## cubic NaIn₂GaF₆ (Fm3̄m, #225), Pb(Ga), 1 in 4
DFT-r2SCAN results
mean distance from the doped site to its 6 nearest neighbours: 2.435 Å
change in volume per atom: 6.586 %

## Mg2Zn4S5Te (P3), Ca substituting for Mg (4-fold site), 1 in 6
DFT-r2SCAN results
lattice constant a: 6.921 Å
lattice constant c: 6.471 Å
mean distance from the doped site to its 4 nearest neighbours: 2.665 Å
change in volume per atom: 1.866 %